When BaZnS₂O₈ (No. 147) is calculated with DFT (r2SCAN), the 11 component of the elastic stiffness tensor in Voigt notation is 88.9 GPa, the 12 component of the elastic stiffness tensor in Voigt notation is 14.0 GPa, the 13 component of the elastic stiffness tensor in Voigt notation is 31.8 GPa, the 33 component of the elastic stiffness tensor in Voigt notation is 83.5 GPa, the 44 component of the elastic stiffness tensor in Voigt notation is 31.8 GPa and the 14 component of the elastic stiffness tensor in Voigt notation is -1.2 GPa.

When BaZnFeF7 (P21/c) is calculated with r²SCAN+U, the 44 component of the elastic stiffness tensor in Voigt notation is 31.4 GPa, the 55 component of the elastic stiffness tensor in Voigt notation is 32.0 GPa, the 66 component of the elastic stiffness tensor in Voigt notation is 33.5 GPa, the 15 component of the elastic stiffness tensor in Voigt notation is 7.8 GPa, the 25 component of the elastic stiffness tensor in Voigt notation is -5.6 GPa and the 35 component of the elastic stiffness tensor in Voigt notation is 6.2 GPa.